Calculated properties

HSE06+D3 predicts that substitutional tellurium on the bromine site (Te_Br) in C2NH8Br [P21/m, No. 11] (1 in 4) has a lattice constant a of 4.575 Å, a lattice constant b of 6.237 Å, a lattice constant c of 8.463 Å, a mean distance from the doped site to its 3 nearest neighbours of 2.546 Å and a change in volume per atom of 4.913 %.

B3PW91 predicts that ScCu4Ga3O8 [P2/m, No. 10] has a theoretical widest gap near the Fermi level of 2.963 eV and a theoretical gap between filled and empty levels of 2.963 eV.

SCAN gives a neutral missing platinum atom (v_Pt) (site 3 of 3) in RhPt5In2 [Pbam, No. 55] (32-atom cell) a density of states within about 0.4 eV of the Fermi level of 0.708 states/eV per atom.

DFT-r2SCAN gives substitutional zinc on the tin site (Zn_Sn) (next to 3 Cu and 3 Ni) in Ni2AuCuSn4 [P-3m1, No. 164] (1 in 16) a density of states within about 0.4 eV of the Fermi level of 0.435 states/eV per atom.

DFT-r2SCAN gives NaLiTaNbTe4 [C2/m] a mean distance from Nb to its 6 nearest neighbours of 2.819 Å and a mean distance from Ta to its 6 nearest neighbours of 2.810 Å.

HISS predicts that a 2D form of ordered In0.5Al0.5Cl3 [C2, No. 5] (2 layers) has an ionization energy of 9.5 eV.

r2SCAN+rVV10 predicts that the (0001) surface of α-quartz SiO2 [P3221] (9.1 Å film) has an ionization energy of 8.7 eV. In experiments on SiO2 (amorphous), the ionisation energy is 9.4 eV.

DFT-HSE06 gives the (111) surface of vacancy-ordered double perovskite Rb2HfCl6 [Fm-3m] (5.8 Å film) a surface energy of 0.1 J/m2.